When Sc5Zr2Ta3Os10 [R3m] is calculated with r²SCAN, the E_f is -0.59 eV atom⁻¹.